Calculated properties

* tetragonal Ta [P42/mnm, No. 136], He diffusing interstitially, highest TS for [001] diffusion, He–Ta coordination number 5: r2SCAN ħω of He (softer of two modes perpendicular to the path, fixed host) 53 meV, upper local-mode energy ħω_⊥ of helium transverse to the path (frozen host) 64 meV